{"compound": "the reaction MoO2Br2* → MoOBr2* + O* on Mo(110) precovered with 23.2 B per nm²", "system": "1.12 nm² cell", "method": "RPBE//rev-vdW-DF2", "remark": "a ligand has nearly left the adsorbed molecule", "forward barrier E_a,fwd, referenced to the adsorbed reactant [eV]": 0.15}